- Li3NaO4Pt (space group Cm): r²SCAN mean interatomic distance between lithium and its 4 nearest neighbouring atoms 2.009 Å, mean interatomic distance between sodium and its 4 nearest neighbouring atoms 2.200 Å
- LiO2Sb (space group P21/m): PBEsol mean interatomic distance between lithium and its 4 nearest neighbouring atoms 2.009 Å
- AgLiSc2Se4 (space group Ima2): HSE06 mean interatomic distance between lithium and its 4 nearest neighbouring atoms 2.551 Å